DFT results

When C6H6BrCuNO4 [No. 14] is calculated with HSE06, the computed bandgap in the monolayer limit is 3.40 eV.

When Au2SnTe2 [No. 166] is calculated with r2SCAN+rVV10, the computed bandgap in the monolayer limit is 0.00 eV.

When PuSnCl5 [P21/m] is calculated with r2SCAN+rVV10, the computed bandgap in the monolayer limit is 0.88 eV, the computed smallest vertical gap between same-spin bands of the free-standing layer is 0.88 eV and the computed Eg (monolayer, with SOC) is 0.74 eV.

When InRhF6 [No. 12] is calculated with r2SCAN+rVV10, the computed bandgap in the monolayer limit is 2.18 eV and the computed minimum vertical band gap of the free-standing layer is 2.24 eV.

When VSe2 (vanadium(IV) selenide) [No. 166] is calculated with r2SCAN+rVV10, the computed bandgap in the monolayer limit is 0.00 eV.

We ran r2SCAN+rVV10 on NaY(IO3)4 [No. 9] and found that its computed bandgap in the monolayer limit is 3.78 eV, its computed minimum vertical band gap of the free-standing layer is 3.81 eV and its computed Eg (monolayer, with SOC) is 3.70 eV.

When In2Te3 (indium sesquitelluride) [No. 12] is calculated with HSE06, the computed bandgap in the monolayer limit is 1.34 eV.

We ran HSE06 on CrSbSe3 (chromium antimony triselenide) [No. 11] and found that its computed bandgap in the monolayer limit is 0.74 eV.

We ran HSE06 on RbReH2Cl8 [No. 2] and found that its computed bandgap in the monolayer limit is 1.08 eV.

We ran r2SCAN+rVV10 on SnAs [C2/m] and found that its computed bandgap in the monolayer limit is 1.50 eV, its computed minimum vertical band gap of the free-standing layer is 1.58 eV and its computed Eg (monolayer, with SOC) is 1.45 eV.

When ThPoO [No. 129] is calculated with HSE06, the computed bandgap in the monolayer limit is 1.39 eV.

When Ca2SeCl2 [No. 166] is calculated with HSE06, the computed bandgap in the monolayer limit is 4.41 eV.